Calculated properties

1. monoclinic AuPS2 [Pm]: r2SCAN+D4 theoretical smallest direct gap 1.036 eV
2. tetragonal CaAgZnSi2 [I-4m2], +3% biaxial strain parallel to (001), zero out-of-plane strain: HSEsol density of states within about 0.2 eV of the Fermi level 0.162 states/eV per atom, energy relative to the unstrained cell 17.78 meV/atom, mean in-plane stress, positive in tension 4.851 GPa